VTa8(100) slab (I4/mmm), 9.7 Å film by PET-OMat-S (machine-learned potential) → surface energy 2.36 J/m2
V2NbTaO10 (P1) by DSH → theoretical widest gap near the Fermi level 4.515 eV, theoretical gap between filled and empty levels 4.515 eV
Sc4SeS3 (Pm-3m) by mBEEF → density of states within about 0.4 eV of the Fermi level 0.582 states/eV per atom
PbN2S2 (P212121), Cl substituting for S (1-fold site), 1 in 16 by LDA (remark: doubtful: the cell isn't fully relaxed) → theoretical widest gap near the Fermi level 0.655 eV, theoretical gap between filled and empty levels 0.000 eV
Al4CuCoRu2 (P4mm) by PBEsol → formation energy -0.54 eV/atom
LiNbO3-type lithium tantalate, Te at the Ta position, 25% Te by MN15-L → net spin moment of the cell 1 μB, largest spin moment on one atom 0.276 μB
Ca5Sb3 (P63/mcm), Bi at the Sb position, 1 in 12 by LDA (remark: doubtful: it includes the strain energy of another functional's geometry) → substitution energy 0.38 eV
Ca2AgCu3P4 (P-4m2), Sb substituting for P (site 3 of 3), 25% Sb by r²SCAN (remark: doubtful) → refractive index at 589 nm 2.910